DFT results

Crystal, Symmetry, System, Functional, Remark, Result
Y6Co2In, Immm, -, r2SCAN meta-GGA, -, magnetic moment per atom 0.04 μB per atom
MgI2·8H2O, Cmce, -, r2SCAN+rVV10, -, electron effective mass me* along the a direction 0.40 m₀; effective mass of electrons along the crystallographic c axis 0.40 m₀; effective mass of electrons along the crystallographic b axis 0.43 m₀
Ag4InP10, R3m, -, r2SCAN meta-GGA, -, principal EFG component Vzz at the In site -6.40 ×10²¹ V/m²; EFG asymmetry parameter η at the In site 0.00; absolute value of the nuclear quadrupole coupling constant of indium 119 MHz; highest In NQR frequency 19.9 MHz
La2NiPd3Al2, P3m1, -, r2SCAN meta-GGA, -, "Drude plasma frequency 4.59 eV; rms Fermi velocity ⟨v_F²⟩^(1/2) 5.48 ×10⁵ m/s; ρ0 × λ 13.5 ×10⁻¹⁶ Ω m²; ωp,min 3.49 eV; max. plasma freq. 5.05 eV; product of resistivity and electron mean free path along the most favourable axis 11.7 ×10⁻¹⁶ Ω m²"
KRu2O8, C2/m, -, r2SCAN meta-GGA, -, calculated energy gap Eg in the insulating spin channel 2.91 eV
Ni5GeTe2, I4/mmm, -, r2SCAN+rVV10, -, interband part of Im ε(ω) at a photon energy of 0.5 eV 36; interband part of Im ε(ω) at a photon energy of 0.75 eV 41; interband part of Im ε(ω) at a photon energy of 1 eV 26; interband part of Im ε(ω) at a photon energy of 1.25 eV 40; interband part of Im ε(ω) at a photon energy of 1.5 eV 33; interband part of Im ε(ω) at a photon energy of 2 eV 21
La8CoAl2, C2/m, -, r2SCAN meta-GGA, -, 5d orbital population per La atom (occupied states) 2.3; normalized first moment of the occupied La 5d projected density of states about EF -1.32 eV; 4f orbital population per La atom (occupied states) 0.2; normalized first moment of the occupied La 4f projected density of states about EF -0.97 eV; 3d orbital population per Co atom (occupied states) 7.9; normalized first moment of the occupied Co 3d projected density of states about EF -1.75 eV
Sm2CoGa8, P4/mmm, -, r2SCAN meta-GGA, 4f levels left out, calculated band gap 0.00 eV
Mg2Fe3As, R-3m, -, r2SCAN meta-GGA, -, 3d orbital population per Fe atom (occupied states) 6.9; normalized first moment of the occupied Fe 3d projected density of states about EF -2.48 eV; 4s orbital population per As atom (occupied states) 1.7; normalized first moment of the occupied As 4s projected density of states about EF -12.50 eV; 4p orbital population per As atom (occupied states) 4.1; normalized first moment of the occupied As 4p projected density of states about EF -5.02 eV
MgNiAl, Imma, -, r2SCAN meta-GGA, -, stiffness matrix element C11 240 GPa; stiffness matrix element C12 29.2 GPa; stiffness matrix element C13 56.1 GPa; stiffness matrix element C22 211 GPa; stiffness matrix element C23 74.4 GPa; stiffness matrix element C33 202 GPa
Sc2PtZn, P4/mmm, -, r2SCAN meta-GGA, -, atomic volume 18.0 Å³/atom
SrAu2Al2, I4/mmm, -, r2SCAN meta-GGA, -, lightness (L*) 84; a* value -3; CIELAB yellow-blue coordinate b* 0.00; C* 3
Sc4CNS2, P-3m1, -, r2SCAN meta-GGA, -, stiffness matrix element C11 272 GPa; stiffness matrix element C12 75.0 GPa; stiffness matrix element C13 70.8 GPa; stiffness matrix element C33 287 GPa; stiffness matrix element C44 104 GPa; stiffness matrix element C14 -4.0 GPa
Y3Cu4Zn2, Amm2, -, r2SCAN meta-GGA, -, Cu–Zn nearest-neighbor distance 2.54 Å; shortest Cu–Cu distance 2.55 Å; Y–Cu nearest-neighbor distance 2.86 Å
HfTaTc2, Fm-3m, -, r2SCAN meta-GGA, -, interband part of Im ε(ω) at a photon energy of 3 eV 27; interband part of Im ε(ω) at a photon energy of 5 eV 13
EuBi3O4Cl4, Pmm2, -, HSE06 hybrid DFT, -, calculated band gap 2.03 eV
Sr2PuHfO6, C2/m, -, HSE06 hybrid DFT, -, "calculated smallest direct band-gap energy Eg,dir 3.49 eV"
La3PtCu2In3, P-62m, -, r2SCAN meta-GGA, -, Pt–In nearest-neighbor distance 2.85 Å; Cu–In nearest-neighbor distance 2.91 Å; La–Pt nearest-neighbor distance 3.12 Å
Cu6AlSi, Pmm2, -, r2SCAN meta-GGA, -, stiffness matrix element C11 290 GPa; stiffness matrix element C12 104 GPa; stiffness matrix element C13 103 GPa; stiffness matrix element C22 229 GPa; stiffness matrix element C23 121 GPa; stiffness matrix element C33 245 GPa
Y3IrAu2Zn3, P-62m, 193Ir Mössbauer effect, r2SCAN meta-GGA, -, Ir isomer shift δ (vs. Ir metal) 1.20 mm/s
MoNi9Sn2, P4/mmm, -, r2SCAN meta-GGA, -, mean net atomic charge of Mo from Bader analysis 0.77 e; mean net atomic charge of Ni from Bader analysis -0.20 e; mean net atomic charge of Sn from Bader analysis 0.53 e
BaAg8In4, I4/mmm, -, r2SCAN meta-GGA, -, reflectivity at 450 nm 68 %; reflectivity at 550 nm 70 %; reflectivity at 633 nm 75 %; reflectivity at 650 nm 76 %
LiTiV2O6, P1, -, HSE06 hybrid DFT, -, largest magnitude of the magnetisation integrated over one V-centred atomic sphere 1.50 Bohr magnetons
BaP2, C2/m, -, HSE06 hybrid DFT, -, "calculated smallest direct band-gap energy Eg,dir 0.58 eV; calculated Eg (with SOC) 0.38 eV; calculated minimum vertical band gap in the presence of SOC 0.58 eV"
Pd2Cu5Au, I4/mmm, -, r2SCAN meta-GGA, -, Fermi-level DOS including spin-orbit effects 0.29 per eV per atom
La4CBi2, P21/m, -, r2SCAN+rVV10, -, atomic volume 32.5 Å³/atom
Ba2SrBi2, P-3m1, -, r2SCAN+rVV10, -, ΔEf -1.11 eV atom⁻¹
La2CoGe3, P6/mmm, -, r2SCAN meta-GGA, -, Co–Ge nearest-neighbor distance 2.33 Å; La–Ge nearest-neighbor distance 3.24 Å
Cs4HfS4, I-42m, -, r2SCAN+rVV10, -, mean net atomic charge of Cs from Bader analysis 0.80 e; mean net atomic charge of Hf from Bader analysis 2.06 e; mean net atomic charge of S from Bader analysis -1.31 e
BaSrAgSb, F-43m, -, r2SCAN+rVV10, -, stiffness matrix element C11 69.1 GPa; stiffness matrix element C12 18.6 GPa; stiffness matrix element C44 19.3 GPa
MgNi2Si, P63/mmc, -, r2SCAN meta-GGA, -, principal EFG component Vzz at the Mg site -1.07 ×10²¹ V/m²; EFG asymmetry parameter η at the Mg site 0.00; absolute value of the nuclear quadrupole coupling constant of magnesium 5.14 MHz; highest Mg NQR frequency 1.54 MHz; principal EFG component Vzz at the Ni site -1.38 ×10²¹ V/m²; EFG asymmetry parameter η at the Ni site 0.00
MnAlP, Pnma, -, r2SCAN meta-GGA, -, reflectivity at 450 nm 51 %; reflectivity at 550 nm 54 %; reflectivity at 633 nm 53 %; reflectivity at 650 nm 53 %